Simulation summary

At the PBE level, orthorhombic ZrNI in Pmmn shows an average volume per atom of 27.4 Å³/atom.
According to r²SCAN+U, Na2Mn2As2O7(AsO4) in P1 has a formation enthalpy of -1.75 eV/atom.
At the r2SCAN level, AcPt2 in I41/amd shows a total magnetic moment per atom of 0.00 μB per atom.
According to HSE06, tetragonal CuGaSnSe4 in I-4 has a calculated smallest direct band-gap energy Eg,dir of 1.41 eV.